First-principles data

With DFT (PBE), we obtain for SnO (space group C2/m) a density of states N(E) averaged over approximately E_F ± 0.2 eV of 0.165 states/eV per atom.
Calculations on Ag2CoGeO4 (space group P-3m1, trigonal) with r2SCAN+rVV10 yield a density of states N(E) averaged over approximately E_F ± 0.2 eV of 0.303 states/eV per atom.
With DFT-LDA, we obtain for VWSi4 (space group Cmmm, orthorhombic) a density of states N(E) averaged over approximately E_F ± 0.2 eV of 0.324 states/eV per atom.
Calculations on PdPtSe2 (space group P-3m1) with DFT (PBEsol) yield a density of states N(E) averaged over approximately E_F ± 0.2 eV of 0.509 states/eV per atom, an average band velocity magnitude at E_F of 4.753 10⁵ m/s, an isotropic shear modulus μ (Hill approximation) of 9.79 GPa, a Young's modulus E in the Hill approximation of 28.69 GPa, an elastic stiffness constant C11 of 152.5 GPa and an elastic stiffness constant C12 of 140.1 GPa.
With r2SCAN meta-GGA, we obtain for InTe (space group Fm-3m) a density of states N(E) averaged over approximately E_F ± 0.2 eV of 0.474 states/eV per atom and an average band velocity magnitude at E_F of 9.558 10⁵ m/s.
Calculations on AgCuAl2 (space group R3m) with r2SCAN meta-GGA yield a density of states N(E) averaged over approximately E_F ± 0.2 eV of 0.273 states/eV per atom.
Calculations on B27 TiSi (+2% [010] uniaxial strain) with DFT (PBE) yield a density of states N(E) averaged over approximately E_F ± 0.2 eV of 0.277 states/eV per atom.
Calculations on Pd5AuSn2 (space group Amm2) (at 8 GPa) with WC+SOC yield a density of states N(E) averaged over approximately E_F ± 0.2 eV of 0.351 states/eV per atom.
Calculations on SrSnPb2 (space group P4/mmm, tetragonal) with DFT (PBE) (remark: doubtful) yield a density of states N(E) averaged over approximately E_F ± 0.2 eV of 0.433 states/eV per atom and an average band velocity magnitude at E_F of 4.701 10⁵ m/s.
Calculations on LaIn3 (space group Pm-3m) with vdW-DF-cx yield a density of states N(E) averaged over approximately E_F ± 0.2 eV of 0.523 states/eV per atom, an isotropic shear modulus μ (Hill approximation) of 32.60 GPa, a Young's modulus E in the Hill approximation of 82.29 GPa, an elastic stiffness constant C11 of 95.25 GPa, an elastic stiffness constant C12 of 38.89 GPa and an elastic stiffness constant C44 of 35.92 GPa.
Calculations on HfMoS4 (space group P-4m2, tetragonal) with DFT (PBEsol) (remark: doubtful) yield a density of states N(E) averaged over approximately E_F ± 0.2 eV of 0.302 states/eV per atom and a maximum atom-resolved spin moment of 1.347 Bohr magnetons.
With r2SCAN meta-GGA, we obtain for WSbI (space group P-6m2, hexagonal) a density of states N(E) averaged over approximately E_F ± 0.2 eV of 0.878 states/eV per atom.
With DFT (PBEsol), we obtain for ZrTi2VSi4 (space group Pmm2) (at 4 GPa) a density of states N(E) averaged over approximately E_F ± 0.2 eV of 0.555 states/eV per atom.
With DFT (PBE), we obtain for HfTi4N5 (space group Immm) (at 16 GPa) a density of states N(E) averaged over approximately E_F ± 0.2 eV of 0.386 states/eV per atom.
Calculations on W3GeSi5 (space group Cm, monoclinic) with DFT (PBEsol) (remark: doubtful) yield a density of states N(E) averaged over approximately E_F ± 0.2 eV of 0.100 states/eV per atom.
Calculations on TiInN2 (space group C2/m, monoclinic) with LAK yield a density of states N(E) averaged over approximately E_F ± 0.2 eV of 0.391 states/eV per atom.
Calculations on IrV3O6 (space group R3m, rhombohedral) with PBEsol+U yield a density of states N(E) averaged over approximately E_F ± 0.2 eV of 0.502 states/eV per atom.
Calculations on Lu6AuCd (space group Pm-3, cubic) with LAK yield a density of states N(E) averaged over approximately E_F ± 0.2 eV of 0.944 states/eV per atom.
With DFT-LDA, we obtain for NiSi (space group Pmmn, orthorhombic) (+2.4% strain along the [010] axis, no transverse cell relaxation) a density of states N(E) averaged over approximately E_F ± 0.2 eV of 0.273 states/eV per atom, an average band velocity magnitude at E_F of 5.764 10⁵ m/s, a total energy per atom referenced to zero strain of 5.371 meV per atom and an axial stress under uniaxial loading (tensile positive) of 6.447 GPa.
With r2SCAN meta-GGA, we obtain for Pb3ZnTe4 (space group Cmmm, orthorhombic) (lattice parameters set to Cd3ZnTe4 values) a density of states N(E) averaged over approximately E_F ± 0.2 eV of 0.089 states/eV per atom.
Calculations on ordered Hf0.5Zr0.5C (space group R-3m, rhombohedral) ((0001) in-plane biaxial strain of -3.6%, no out-of-plane cell relaxation) with DFT (PBEsol) yield a density of states N(E) averaged over approximately E_F ± 0.2 eV of 0.143 states/eV per atom, a total energy per atom referenced to zero strain of 65.77 meV per atom and an average in-plane stress (tensile positive) of -25.23 GPa.
Calculations on Nb3C2 (space group P63/mmc, hexagonal) with DFT (PBE) yield a density of states N(E) averaged over approximately E_F ± 0.2 eV of 0.686 states/eV per atom.
Calculations on tetragonal BaFe2As2 (space group I4/mmm) (-1.6% uniaxial strain along [001]) with DFT (PBE) yield a density of states N(E) averaged over approximately E_F ± 0.2 eV of 0.667 states/eV per atom, a total energy per atom referenced to zero strain of 0.799 meV per atom and an axial stress under uniaxial loading (tensile positive) of -0.849 GPa.
With DFT (PBE), we obtain for fluorite-type PtGa2 (space group Fm-3m) a density of states N(E) averaged over approximately E_F ± 0.2 eV of 0.423 states/eV per atom, an average band velocity magnitude at E_F of 9.669 10⁵ m/s, a direction-averaged ω_p of 7.930 eV and a bulk resistivity × MFP, directional mean of 8.274 10⁻¹⁶ Ω m².
Calculations on L21 LuCu2In (+0.75% shear deformation between [110] and [001]) with DFT-LDA yield a density of states N(E) averaged over approximately E_F ± 0.2 eV of 0.332 states/eV per atom and an average band velocity magnitude at E_F of 7.212 10⁵ m/s.
With r2SCAN meta-GGA, we obtain for ordered NiGe0.5Si0.5 (space group P21, monoclinic) a density of states N(E) averaged over approximately E_F ± 0.2 eV of 0.320 states/eV per atom.
With DFT (PBE), we obtain for LaLuTi2O6 (space group P4/mmm, tetragonal) a density of states N(E) averaged over approximately E_F ± 0.2 eV of 0.416 states/eV per atom.
With r2SCAN meta-GGA, we obtain for Ag3Sb (space group Pmm2, orthorhombic) (-1.6% [100] uniaxial strain) a density of states N(E) averaged over approximately E_F ± 0.2 eV of 0.299 states/eV per atom, an average band velocity magnitude at E_F of 8.570 10⁵ m/s, a total energy per atom referenced to zero strain of 1.000 meV per atom and an axial stress under uniaxial loading (tensile positive) of -1.051 GPa.
Calculations on Ru2Co (space group P-62m, hexagonal) (lattice parameters set to Ru2Pt values) with DFT (PBE) yield a density of states N(E) averaged over approximately E_F ± 0.2 eV of 1.269 states/eV per atom, a spin polarization near the Fermi level of -7.78 % and a maximum atom-resolved spin moment of 1.526 Bohr magnetons.
With rSCAN, we obtain for Ba2TiRuO6 (space group P4/mmm, tetragonal) a density of states N(E) averaged over approximately E_F ± 0.2 eV of 0.147 states/eV per atom and a spin polarization near the Fermi level of -81.38 %.
With DFT (PBEsol), we obtain for K2BiNbO6 (space group P4/mmm, tetragonal) (lattice parameters set to K2TaNbO6 values) a density of states N(E) averaged over approximately E_F ± 0.2 eV of 0.054 states/eV per atom.
With DFT (PBE), we obtain for Ag2CdSn (space group P3m1, trigonal) (ε_biax = +1.5% in the (10-10) plane) a density of states N(E) averaged over approximately E_F ± 0.2 eV of 0.342 states/eV per atom, an average band velocity magnitude at E_F of 9.431 10⁵ m/s and an average in-plane stress (tensile positive) of 0.043 GPa.